DFT results

PtAl<sub>2</sub> intermetallic (Fm-3m), CaF2 prototype, biaxial strain ε<sub>xx</sub> = ε<sub>yy</sub> > 0 with σ<sub>zz</sub> = 0, z normal to (110)
functional: r2SCAN
effective elastic constant of the slowest sound wave at a biaxial strain of 3%: 13.6 GPa

CoAl intermetallic (Pm-3m), pure shear stress on the (110) plane in the [001] direction
functional: r2SCAN
remark: run without spin, though a magnetic state lies lower at the highest stress
minimum eigenvalue of the acoustic tensor at 24.5% shear strain: 7.2 GPa

BAs (F-43m), in compression along [110], other stresses relaxed
functional: r2SCAN
smallest eigenvalue ρv² of the acoustic tensor under 18% compressive strain: 5.6 GPa